zinc selenate [I41/a] (+0.75% [100] uniaxial strain) was studied in r2SCAN+D3(BJ), where its density equals 5.065 g cm⁻³, its mean nearest-neighbour (NN) spacing equals 1.719 Å, its minimum distance from Zn to its nearest neighbors equals 2.009 Å and its d_max from Zn to its first coordination shell equals 2.009 Å.
Within r2SCAN, MgCo4Ga3 [P4/mmm] is found to have a density of 8.264 g cm⁻³, a mean nearest-neighbour (NN) spacing of 2.465 Å, an a of 4.048 Å, a length of lattice vector c of 5.753 Å and an average nearest-neighbor distance at the 12-coordinate Ga site of 2.602 Å.
Mg2Ge5ZnO8 [P4mm] was studied in rev-vdW-DF2, where its density equals 4.420 g cm⁻³, its mean nearest-neighbour (NN) spacing equals 2.048 Å, its a equals 3.786 Å, its length of lattice vector c equals 15.86 Å and its average nearest-neighbor distance at the 4-coordinate Ge site equals 2.130 Å.
VIr [Pm-3m] was studied in r2SCAN, where its density equals 14.26 g cm⁻³, its mean nearest-neighbour (NN) spacing equals 2.640 Å, its a equals 3.048 Å and its average nearest-neighbor distance at the 8-coordinate V site equals 2.640 Å.